DFT results

Q: What does r²SCAN give for Pu2ClF6 in #71?
A: The enthalpy of formation is -3.77 eV/atom.